| Crystal | Space group | Method | Result |
|---|---|---|---|
| Mn3NiIr4 intermetallic | Pmmm | DFT (r2SCAN) | imaginary part of the dielectric constant due to interband transitions at 3 eV 26; imaginary part of the dielectric constant due to interband transitions at 5 eV 6.7 |
| lanthanum magnesium germanide LaMg2Ge2 | I4/mmm | DFT (r2SCAN) | bare conduction-electron plasma energy Ep 4.67 eV; lowest unscreened intraband plasma energy over electric-field directions 3.35 eV; energy of the lowest plasmon mode 13.72 eV; αs (opaque sample) 46 %; visible light transmission (VLT) through a 10 nm film 24 %; width of the hyperbolic frequency range 0.16 eV |
| AgGa2O2(PO4) | C2/c | DFT (r2SCAN) | valence-band separation Ev1 − Ev2 0.01 eV |
| rubidium lithium plutonium chloride RbLi2PuCl6 | R-3 | r²SCAN+rVV10 | formation energy from the elements -2.28 eV atom⁻¹ |